Computed values

compound, symmetry, system, method, remark, result
Ni2CoCuSn4, P-3m1, -, MACE-MPA-0 (machine-learned potential), -, elastic constant C44 59.10 GPa; Voigt-Reuss-Hill Poisson ratio ν_VRH 0.327; isotropic aggregate VP 4.298 km/s; transverse wave speed cT in a polycrystalline solid 2.178 km/s; Debye temperature from elastic constants 278.2 K
ZrRhAl₅, P4/mmm, biaxially strained by -2.4% in the (100) plane, SevenNet-l3i5 (machine-learned potential), -, cell volume per atom 16.9 Å^3/atom
VPd5, Cmmm, -0.8% biaxial strain in the (100) plane, SOGGA, -, cell volume per atom 14.0 Å^3/atom
Cd₂Zr₃O₈, C2/m, biaxially strained by +1.5% in the (010) plane, HSE06+BSE, -, index of refraction n at a wavelength of 589 nm accounting for electron-hole attraction 2.176
NiOF₃, C2/m, uniaxial strain ∥ [010]: -1.6%, HSE, -, maximum spin magnetic moment on a single atom 2.158 μB
Ti₂CuAl, P2₁/m, uniaxial strain ∥ [100]: -1.2%, r²SCAN, -, longest Cu bond length in the first coordination shell 2.971 Å; mean ε_trans 0.354 %
NbLi₇, Fm-3m, -, GGA-PBEsol, doubtful: the cell is unstable against strain in DFT, bulk modulus 23 GPa
SnTe₃, P4/mmm, -, HSE, -, computed electronic band gap 0.00 eV
Ti₅Ge₃Se, P6₃/mcm, -, GGA-PBEsol, -, cell volume per atom 15.6 Å^3/atom
C₁₄H₁₂N₂O₄, P-1, biaxially strained by +1.6% in the (001) plane, HSE06+D3, doubtful: the cell may not be fully relaxed, electron effective mass m* 2.42 m_e
TaPd, P4/mmm, -, SevenNet-l3i5 (machine-learned potential), -, elastic constant C44 66.91 GPa; Voigt-Reuss-Hill Poisson ratio ν_VRH 0.398; isotropic aggregate VP 4.287 km/s; transverse wave speed cT in a polycrystalline solid 1.767 km/s; Debye temperature from elastic constants 233.9 K
Fe₄Al₃, I4/mmm, -, GGA-PBEsol, -, computed electronic band gap 0.00 eV
KMn₂Br₇, Cmmm, -, r2SCAN+rVV10, not the ground state, maximum spin magnetic moment on a single atom 3.910 μB
PdAu₄Ag, F-43m, -, PBEsol+DMFT, -, highest long-lived on-site d-electron moment in the paramagnetic (PM) phase 0.014 μB; largest instantaneous d-electron local moment 0.531 μB; quasiparticle mass enhancement 1.008
Sc₂LiGa₂, P4/mbm, -, GGA-PBEsol, -, minimum optical phonon frequency ω_min at the Γ point (imaginary modes negative) 87.59 1/cm
CrSiS₃, R-3, -, r2SCAN+rVV10, not the ground state, direction-averaged hole mass mh (harmonic mean) 3.457 m_e; maximum spin magnetic moment on a single atom 3.054 μB
Cs₂Ge₂Se₅, P2₁/c, -, r²SCAN, -, formation energy -0.85 eV atom⁻¹
Sn₂S₃Se, P-1, biaxially strained by -1.2% in the (001) plane, r2SCAN+D3(BJ), -, cell volume per atom 23.7 Å^3/atom
GaIn₃N₂Sb₂, Pm, uniaxial strain ∥ [001]: +1.2%, GGA-PBEsol, -, computed electronic band gap 0.00 eV
Cr4TiC5, R-3m, -, r²SCAN, -, cell volume per atom 9.1 Å^3/atom
ScNb4, C2/m, -, r2SCAN+rVV10, -, N(E) within ~0.2 eV of EF 1.249 states/eV per atom
Pt2Al3, P-3m1, +1% uniaxial strain along [11-20], HSE12s, -, N(E) within ~0.2 eV of EF 0.154 states/eV per atom
Sn6NO, R-3, -, PET-OMat-S (machine-learned potential), doubtful: it relaxed to a cell whose proportions differ from the given one's by over 8%, cell volume per atom 22.3 Å^3/atom
W₂NiPt, Pmmm, -, MACE-MPA-0 (machine-learned potential), -, cell volume per atom 14.5 Å^3/atom